Simulation summary

According to r2SCAN, radium gadolinium fluoride (RaGd₂F₈) [C2/m, monoclinic] has a calculated minimum vertical gap between the valence and conduction bands of 6.60 eV and a calculated energy gap including spin-orbit interaction of 5.95 eV. According to HSE06, strontium holmium molybdenum oxide (Sr₂HoMoO₆) [P2₁/c, monoclinic] (remark: 4f levels left out) has a calculated minimum vertical gap between the valence and conduction bands of 1.47 eV. According to HSE06, potassium praseodymium thulium telluride (K₃PrTm₂Te₆) [C2/m, monoclinic] (remark: 4f levels left out) has a calculated minimum vertical gap between the valence and conduction bands of 2.58 eV, a calculated energy gap including spin-orbit interaction of 1.62 eV and a calculated minimum direct band gap with spin-orbit coupling of 2.45 eV. According to r2SCAN+rVV10, Cl6 H1 In1 Rb2 [Cm, monoclinic] has a calculated minimum vertical gap between the valence and conduction bands of 4.00 eV. At the HSE06 level, C₁₄H₁₂N₄O₃S [P2₁, monoclinic] shows a calculated minimum vertical gap between the valence and conduction bands of 2.96 eV and a calculated energy gap including spin-orbit interaction of 2.94 eV. At the HSE06 level, NaLiHg2Cl6 [R-3] shows a calculated minimum vertical gap between the valence and conduction bands of 4.01 eV, a calculated energy gap including spin-orbit interaction of 3.98 eV and a calculated minimum direct band gap with spin-orbit coupling of 3.98 eV. At the HSE06 level, C1 Eu2 N2 O2 [P3̄m1, trigonal] shows a calculated minimum vertical gap between the valence and conduction bands of 2.73 eV. According to HSE06, barium neodymium ruthenium oxide (Ba₂NdRuO₆) [Fm3̄m, cubic] (remark: 4f levels left out) has a calculated minimum vertical gap between the valence and conduction bands of 2.42 eV. According to HSE06, Ac1 Ge1 Ir1 O6 [P3̄1c, trigonal] has a calculated minimum vertical gap between the valence and conduction bands of 1.72 eV. Measurements on Dy2O3 (Ia-3) find a band gap of 5.0 eV. At the GW (G0W0 from r2SCAN) level, A-type Dy₂O₃ (remark: 4f levels left out) shows a calculated minimum vertical gap between the valence and conduction bands of 6.47 eV, a Z_VBM of 0.78 and a quasiparticle residue at the bottom of the conduction band of 0.84. According to r2SCAN, B1 Fr1 O2 [R3̄c, rhombohedral] has a calculated minimum vertical gap between the valence and conduction bands of 3.93 eV, a calculated energy gap including spin-orbit interaction of 3.90 eV and a calculated minimum direct band gap with spin-orbit coupling of 3.90 eV. According to HSE06, Ba2MnTaO6 [C2/c] has a calculated minimum vertical gap between the valence and conduction bands of 2.67 eV and a calculated energy gap including spin-orbit interaction of 2.67 eV. According to HSE06, sodium mercury rhodium fluoride (NaHgRhF₆) [P3̄1c, trigonal] has a calculated minimum vertical gap between the valence and conduction bands of 3.40 eV, a calculated energy gap including spin-orbit interaction of 3.26 eV and a calculated minimum direct band gap with spin-orbit coupling of 3.30 eV. At the HSE06 level, H6TeO6 [P21/c] shows a calculated minimum vertical gap between the valence and conduction bands of 5.51 eV, a calculated energy gap including spin-orbit interaction of 5.52 eV and a calculated minimum direct band gap with spin-orbit coupling of 5.52 eV. At the HSE06 level, actinium magnesium technetium oxide (Ac₃Mg₂TcO₉) [P3̄m1, trigonal] shows a calculated minimum vertical gap between the valence and conduction bands of 1.46 eV. At the r2SCAN+rVV10 level, lithium bismuth chloride (LiBi₂Cl₇) [P1̄, triclinic] shows a calculated minimum vertical gap between the valence and conduction bands of 3.86 eV and a calculated energy gap including spin-orbit interaction of 2.74 eV. At the HSE06 level, C₁₂H₁₂N₄O₈P₂Zn₂ [P2₁/c, monoclinic] shows a calculated minimum vertical gap between the valence and conduction bands of 4.63 eV and a calculated energy gap including spin-orbit interaction of 4.63 eV. At the HSE06 level, cesium potassium thallium chloride (CsKTlCl₃) [P2₁/m, monoclinic] shows a calculated minimum vertical gap between the valence and conduction bands of 4.30 eV, a calculated energy gap including spin-orbit interaction of 4.11 eV and a calculated minimum direct band gap with spin-orbit coupling of 4.14 eV. At the HSE06 level, francium terbium cadmium selenide (FrTbCdSe₃) [Cmcm, orthorhombic] (remark: 4f levels left out) shows a calculated minimum vertical gap between the valence and conduction bands of 2.95 eV, a calculated energy gap including spin-orbit interaction of 2.82 eV and a calculated minimum direct band gap with spin-orbit coupling of 2.82 eV. At the HSE06 level, BiIrO4 [C2/c] shows a calculated minimum vertical gap between the valence and conduction bands of 0.42 eV. At the HSE06 level, CaMnTi(PO4)3 [Cc] shows a calculated minimum vertical gap between the valence and conduction bands of 2.56 eV. At the GW (G0W0 from r2SCAN) level, GaVO4 [C2/m] shows a calculated minimum vertical gap between the valence and conduction bands of 4.09 eV, a Z_VBM of 0.73, a quasiparticle residue at the bottom of the conduction band of 0.72, a calculated energy gap including spin-orbit interaction of 4.00 eV and a calculated minimum direct band gap with spin-orbit coupling of 4.08 eV. In experiments on Ba0.4Sr0.6Nb2O6 (alloy, tetragonal tungsten bronze, P4bm), the optical gap is 3.85 eV (single crystal, spectroscopic ellipsometry). According to HSE06, ordered Ba₀.₄Sr₀.₆Nb₂O₆ [P1, triclinic] has a calculated minimum vertical gap between the valence and conduction bands of 4.17 eV and a calculated energy gap including spin-orbit interaction of 3.61 eV. At the HSE06 level, Cl1 O5 Rb6 Sb1 [F4̄3m, cubic] shows a calculated minimum vertical gap between the valence and conduction bands of 2.48 eV, a calculated energy gap including spin-orbit interaction of 2.43 eV and a calculated minimum direct band gap with spin-orbit coupling of 2.47 eV.